DFT results

At the DFT-PBEsol level, VLaNaO4 in P4/nmm (remark: not the ground state) shows a net spin moment of 0.11 μB per atom.